Q: What does HISS + transition-state theory with r2SCAN prefactors give for amorphous indium gallium zinc oxide (In:Ga:Zn = 5:1:3 in atomic ratio) with interstitial chlorine (mean across sites) (remark: a learned potential made the glass; not checked against measurements; a lower hop is often missed; one hop doesn't show how mobile it is)?
A: The log10(rate/s⁻¹) of the lowest-barrier Cl hop to a new site, q = -1, T = 100 °C is -10.2, the log10(rate/s⁻¹) of the lowest-barrier Cl hop to a new site, q = -1, T = 250 °C is -3.3 and the log10(rate/s⁻¹) of the lowest-barrier Cl hop to a new site, q = -1, T = 400 °C is 0.4.

Q: What does ωB97M-V/SMD//B3LYP-D4 give for the second transition state in the aqueous cleavage of the Zr-O bond of Zr(OH)F2-OZr(OH)3 (a cluster model of ZrO2) by H3PO4 (3 further explicit waters, etchant at 1 mol/L, a path on which the metal first binds the new group; at this point: H transfer)?
A: The WBI of the Zr–O bond to the leaving group is 0.66, the IAO charge on the central Zr atom is 1.85 e and the charge of the departing O atom in the intrinsic atomic orbital basis is -0.87 e.